First-principles data

Task: estimate the ωB97M-V//r2SCAN+rVV10 result for the reaction C4H9S* + H2 → BuSH + H* at a full inhibitor layer of butanethiol (bound by BuSH + OH* → C4H9S* + H2O; 3.3 per nm²) on amorphous HfO2 with 6.7×10¹⁴ OH/cm² (cell footprint 1.19 nm²) (remark: r2SCAN+rVV10 missed its lab check on layers' densities and losses; one patch of a glass that a learned potential made).
Answer: reaction barrier from the adsorbed state 1.91 eV, transition-state energy relative to the separated reactants 1.86 eV, adsorbed-product state energy with respect to the isolated reactants 1.68 eV, reaction energy including product desorption, relative to the separated reactants 2.24 eV and energy required to desorb the gaseous product 0.57 eV

Q: What does RPBE//r2SCAN+rVV10 give for the reaction PH3(g) → PH2* + H* (dissociative adsorption) at the two atoms of one dimer (bare Ge and bare Ge) on 2×1-reconstructed clean Ge(001) surface at +1.5% biaxial in-plane strain (cell cross-section 2.64 nm² parallel to the surface) (remark: r2SCAN+rVV10 missed its lab check on barriers)?
A: The energy barrier measured from the adsorbed state is 0.84 eV, the transition-state energy relative to the separated reactants is 0.43 eV and the reverse reaction barrier is 1.29 eV.

Q: What does RPBE//r2SCAN+rVV10 give for the reaction Hacac → C5H7O2* + H* (by C-H scission; Hacac = acetylacetone (enol)) on bare copper(111) (cell footprint 0.88 nm²) (remark: r2SCAN+rVV10 missed its lab check on barriers)?
A: The reaction barrier from the adsorbed state is 1.58 eV and the transition-state energy relative to the separated reactants is 2.17 eV.

Task: estimate the rev-vdW-DF2//r2SCAN+rVV10 result for the reaction Mo(C6H6)2 → C12H11Mo* + H* (by C-H scission) on bare tungsten(110) (cell footprint 1.13 nm²) (remark: r2SCAN+rVV10 missed its lab check on barriers; crowded by its periodic images; the adsorbed molecule has a nearly broken bond).
Answer: reaction barrier from the adsorbed state 1.35 eV

Task: estimate the ωB97M-V//r2SCAN+rVV10 result for the reaction Si-H* + Ru(tmm)(CO)3 → Si-Ru(CO)3(tmm·H)* (Ru(tmm)(CO)3 = tricarbonyl(trimethylenemethane)ruthenium) on Si(100)-2×1:H, with a single H on every dimer atom (cell footprint 1.18 nm²) (remark: r2SCAN+rVV10 missed its lab check on barriers; from a constrained structure, not a true saddle).
Answer: reaction barrier from the adsorbed state 1.90 eV and transition-state energy relative to the separated reactants 1.42 eV

Q: What does rev-vdW-DF2//r2SCAN+rVV10 give for the reaction C6H4N3* + H2O → benzotriazole + OH* at a full inhibitor layer of benzotriazole (bound by benzotriazole + OH* → C6H4N3* + H2O; 2.1 per nm²) on amorphous SiO2 with 4.1 OH per nm² (1.45 nm² cell) (remark: r2SCAN+rVV10 missed its lab check on layers' densities and losses; a higher saddle may lie on the way; one patch of a glass that a learned potential made; the slab has a lower form)?
A: The reaction barrier from the adsorbed state is 0.67 eV and the transition-state energy relative to the separated reactants is 0.02 eV.

Task: estimate the RPBE//r2SCAN+rVV10 result for the reaction Ga (adatom) + In (top layer) → Ga (top layer) + In (adatom) (an adatom's exchange into the top layer) on clean InP(110) (1.47 nm² cell) (remark: not checked against measurements).
Answer: activation energy E_a 1.05 eV and reverse reaction barrier 1.52 eV

Task: estimate the rev-vdW-DF2//r2SCAN+rVV10 result for the ligand transfer F* + AlCl(CH3)2 → CH3* + AlFCl(CH3), which hands CH3 to a top Al atom (originally bonded to 5 F) on amorphous AlF3 (1.39 nm² cell) (remark: r2SCAN+rVV10 missed its lab check on barriers; a higher saddle may lie on the way; one site of one small amorphous model; the barrier may be largely the molecule's release from another site).
Answer: energy barrier from the adsorbed state 1.25 eV, transition-state energy relative to the separated reactants -0.59 eV, E_TS − E_products(ads) 1.06 eV and E_a,overall (largest rise from any state to a later one, incl. desorption) 1.72 eV

Task: estimate the r2SCAN+rVV10 result for the etch step *NbF3 + *F → NbF4(g) (the Nb is an adatom, and takes F from the terrace) on F-covered Nb(110) (0.8 F atoms per nm² on the terrace) (simulation cell with a 1.23 nm² cross-section parallel to the surface) (remark: not checked against measurements; a higher saddle may lie on the way).
Answer: energy barrier 0.63 eV and E_TS − E_products(ads) 0.04 eV

Q: What does optB88-vdW//r2SCAN+rVV10 give for the reaction MoO2Br* + H2 → MoHO2* + HBr on amorphous Si3N4 surface with 4.3 NH2 and 4.3 NH groups per nm² after MoO2Br2 reacts with N-H* to form N-MoO2Br* and release HBr (cell footprint 1.16 nm²) (remark: not checked against measurements; its edge-sharing tetrahedra may be unusually reactive; one patch of a glass that a learned potential made; the precursor's own reaction is doubtful; the slab has a lower form)?
A: The reaction barrier from the adsorbed state is 1.17 eV, the transition-state energy relative to the separated reactants is 1.04 eV and the reaction energy including product desorption, relative to the separated reactants is 1.45 eV.

Task: estimate the optB88-vdW//r2SCAN+rVV10 result for the reaction H2 → H* + H* on clean CoSi2(111) terminated by a Si-Co-Si trilayer (cell footprint 1.10 nm²) (remark: r2SCAN+rVV10 missed its lab check on barriers).
Answer: reaction barrier from the adsorbed state 0.52 eV and transition-state energy relative to the separated reactants 0.44 eV

Task: estimate the r2SCAN+rVV10 result for the reaction PH3(g) + H* → PH2* + H2(g) (exchange with a surface group; the two bonds swap partners) at a surface Ge atom next to Si on Si(001)-2x1:H (cell cross-section 2.36 nm² parallel to the surface) (remark: not checked against measurements).
Answer: energy barrier measured from the adsorbed state 2.13 eV, transition-state energy relative to the separated reactants 1.93 eV, barrier for the back reaction of the adsorbed products 2.26 eV and E_a,overall incl. desorption (largest energy increase from any state to a later one) 2.13 eV

Q: What does r2SCAN+rVV10 give for the reaction O-H* + MoO2(acac)2 → O-MoO(OH)(acac)2* (MoO2(acac)2 = bis(acetylacetonato)dioxomolybdenum) on amorphous WO3 with 4.1 OH/nm² (model of the native oxide on W) (cell footprint 1.46 nm²) (remark: this method missed its lab check on barriers; a lower path may exist; one patch of a glass that a learned potential made)?
A: The reaction barrier from the adsorbed state is 0.75 eV and the transition-state energy relative to the separated reactants is -0.75 eV.

Task: estimate the r2SCAN+rVV10 result for the reaction BCl3 → BCl2* + Cl* (dissociative adsorption) on bare a-InGaZnO4 (calculated in a cell of 1.16 square nanometers) (remark: this method missed its lab check on barriers; no saddle was found; one patch of a glass that a learned potential made).
Answer: activation barrier (from the start of the path) 0.00 eV

Task: estimate the RPBE//r2SCAN+rVV10 result for the reaction HfCl4 → HfCl3* + Cl* on bare platinum(111) (cell footprint 1.07 nm²) (remark: r2SCAN+rVV10 missed its lab check on barriers; its electronic state is in doubt).
Answer: reaction barrier from the adsorbed state 0.23 eV and transition-state energy relative to the separated reactants 0.51 eV

Q: What does RPBE//r2SCAN+rVV10 give for the etch step *OH + *OH → *O + H2O(g) (H2O forming from OH and a neighbouring OH; once the site has reacted with 2 HCl) on wurtzite-type ZnO(10-10), clean surface (simulation cell with a 1.34 nm² cross-section parallel to the surface) (remark: not checked against measurements; the initial surface may have a lower form)?
A: The energy barrier is 1.72 eV and the E_TS − E_products(ads) is 0.87 eV.

Q: What does HSE06-D3(BJ)//r2SCAN+rVV10 give for the reaction C3H9OSi* + H* → C3H10OSi at a full inhibitor layer of (dimethylamino)trimethylsilane (bound by SiMe3(NMe2) + H* → SiC3H9* + C2H7N; 3.0 per nm²) on hydroxylated m-ZrO2(-111) with 4.5 bridging OH/nm² (cell footprint 1.33 nm²) (remark: r2SCAN+rVV10 missed its lab check on layers' densities and losses)?
A: The reaction barrier is 0.59 eV, the reaction energy to the adsorbed products is 0.58 eV, the reaction energy to the separated products is 2.18 eV and the energy required to desorb the gaseous product is 1.61 eV.

Task: estimate the HSE06-D3(BJ)//r2SCAN+rVV10 result for the etch step *Al + *OH + HCl(g) + H2O(g) → *Al-Cl + H2O(g) + H2O(g) (HCl turning OH into H2O, with H2O as the proton's relay) on amorphous Al2O3 with 7.2 OH per nm² (1.11 nm² cell) (remark: not checked against measurements; a barrierless path may exist; a higher saddle may lie on the way; one patch of a glass that a learned potential made; other bonds change too; the saddle covers only a later part of the step; the saddle may be that of another motion; the surface is metastable, as it has a lower form).
Answer: E_act relative to an intermediate state 0.12 eV, transition-state energy relative to the separated reactants -1.39 eV and E_a,overall (largest rise from any state to a later one, incl. desorption) 1.12 eV

Q: What does r2SCAN+rVV10 give for the reaction GaCH3(g) + H* → GaH(CH3)* (insertion in a surface bond) at a surface Al atom on hydrogen-covered AlN(0001) (H adatoms at 0.75 per surface atom, 1.00 nm² cell) (remark: not checked against measurements; the saddle may be that of another motion)?
A: The energy barrier measured from the adsorbed state is 1.43 eV and the transition-state energy relative to the separated reactants is -1.50 eV.

Q: What does rev-vdW-DF2//r2SCAN+rVV10 give for the etch step *TiI + *I → TiI2(g) (the Ti is an adatom, and takes I from the terrace) on I-covered Ti(0001) (0.8 I atoms per nm² on the terrace) (simulation cell with a 1.19 nm² cross-section parallel to the surface) (remark: not checked against measurements; its electronic state is in doubt; r2SCAN+rVV10's magnetism here may be an artefact; the saddle may be that of another motion)?
A: The energy barrier is 0.07 eV and the E_TS − E_products(ads) is 0.08 eV.

Q: What does r2SCAN+rVV10 give for the etch step *AuF2 + *F → AuF3(g) (the Au is an adatom, and takes F from the terrace) on F-covered Au(111) (0.9 F atoms per nm² on the terrace) (simulation cell with a 1.16 nm² cross-section parallel to the surface) (remark: not checked against measurements)?
A: The energy barrier is 0.89 eV, the E_TS − E_products(ads) is 0.13 eV and the E_a,overall (largest rise from any state to a later one, incl. desorption) is 3.83 eV.

Q: What does r2SCAN+rVV10 give for the etch step *RuO2F + *F → RuO2F2(g) (the Ru is an adatom, and takes F from the terrace) on F-covered Ru(0001) (1.0 F atoms per nm² on the terrace) (simulation cell with a 1.01 nm² cross-section parallel to the surface) (remark: not checked against measurements; a higher saddle may lie on the way)?
A: The energy barrier is 0.42 eV and the E_a,overall (largest rise from any state to a later one, incl. desorption) is 5.51 eV.

Task: estimate the HSE06-D3(BJ)//r2SCAN+rVV10 result for the reaction SiH4(g) + H* → SiH3* + H2(g) (exchange with a surface group; the molecule's Si atom gives one of its own H atoms to the leaving group, and takes the surface's) at a surface Ga atom on H-covered GaN(0001) (H on three top atoms in four, 1.05 nm² cell) (remark: not checked against measurements; the saddle covers only part of the step).
Answer: energy barrier measured from the adsorbed state 1.06 eV, transition-state energy relative to the separated reactants 0.37 eV and barrier for the back reaction of the adsorbed products 0.90 eV

Task: estimate the RPBE//r2SCAN+rVV10 result for the reaction PH3(g) + H* → PH2* + H2(g) (exchange with a surface group; the molecule's H atom bonds to the surface group's H atom, and the rest of the molecule stays on the surface) at a surface P atom on H-covered In0.5Ga0.5P(001)-2×2 (one H on each dimer, 1.28 nm² cell) (remark: not checked against measurements; one random arrangement of the alloy).
Answer: energy barrier measured from the adsorbed state 1.59 eV, transition-state energy relative to the separated reactants 1.69 eV, barrier for the back reaction of the adsorbed products 0.99 eV and E_a,overall incl. desorption (largest energy increase from any state to a later one) 1.69 eV

Task: estimate the RPBE//r2SCAN+rVV10 result for the ligand transfer F* + Hacac → acac* + HF, which hands acac to a top Al atom (originally bonded to 4 F and 2 O) on amorphous AlOF (1.39 nm² cell) (remark: r2SCAN+rVV10 missed its lab check on barriers; a higher saddle may lie on the way; a lower path may exist; one site of one small amorphous model; the barrier may be largely the molecule's release from another site; the starting site has a lower form).
Answer: energy barrier from the adsorbed state 2.19 eV and transition-state energy relative to the separated reactants 2.16 eV